- RuPd5GeSi2(110) slab (#38), slab thickness = 5.2 Å: PBEsol near-Fermi-level density of states (DOS, window half-width ≈ 0.2 eV) 0.482 states/eV per atom
- Nb2CSb (R-3m), neutral Sb vacancy, 28-atom cell: MN12-L near-Fermi-level density of states (DOS, window half-width ≈ 0.4 eV) 0.627 states/eV per atom
- TiAuTl (#216): HSE06 a 6.335 Å, density 11.74 g/cm3, mean NN distance 2.743 Å, Tl–neighbour distance averaged over the 4 closest atoms 2.743 Å
- Ca6YSe8 (#139), point defect Hf_{Ca}, 1 out of 12: mBEEF (remark: doubtful: it includes the strain energy of another functional's geometry) substitutional energy -0.9 eV
- Zr8In2C3N3 (#164), point defect W_{Zr} (next to 6 C), 1 out of 24: r2SCAN substitutional energy 2.2 eV
- La2PdN2 (#139): r2SCAN K0 116 GPa
- BaMg2Au(11-20) slab (#160), slab thickness = 9.6 Å: r2SCAN E_vac − EF 2.9 eV
- Ir2MnTe6 (#12): HSEsol calculated band-gap energy 0.0 eV
- BaAgAuF12 (Pmm2): PET-MAD-S 1.6+D3(BJ) (machine-learned potential) highest phonon frequency at q = 0 for the cell used in the calculation 631.2 1/cm
- La4Bi2AsN2 (#12), point defect In_{Bi}, 1 out of 6: r2SCAN a 16.50 Å, unit-cell edge length b 4.270 Å, unit-cell parameter c 9.165 Å, d_avg (doped site to nearest atom) 2.898 Å, ΔV/V (per-atom volumes) -0.235 %
- RhTe6Cl3 (#167), point defect Te_{i}^0, 40-atom supercell, elemental reference states: LDA (remark: doubtful: it includes the strain energy of another functional's geometry) defect formation energy 0.8 eV
- calcium iridate (#63), point defect Fe_{Ir}, 1 out of 6: r2SCAN+rVV10 near-Fermi-level density of states (DOS, window half-width ≈ 0.4 eV) 0.320 states/eV per atom, spin polarization near EF 15.37 %, total magnetic moment per cell 2.537 Bohr magnetons, highest spin magnetic moment among all atomic sites 3.875 Bohr magnetons
- Al8PAs3Sb4 (#160), point defect Sn_{Sb} (site 1 of 4), 25% Sn-doped: TASK (remark: doubtful) total magnetic moment per cell 0.356 Bohr magnetons, highest spin magnetic moment among all atomic sites 0.142 Bohr magnetons
- Ag2Nb2Se5S (Amm2): HSE06 calculated band-gap energy 0.0 eV
- Ta8W(100) slab (#139), slab thickness = 9.8 Å: r2SCAN E_vac − EF 3.8 eV
- rutile ruthenium dioxide, point defect C_{O}, 1 out of 16: BEEF-vdW (remark: doubtful: it includes the strain energy of another functional's geometry) substitutional energy 3.7 eV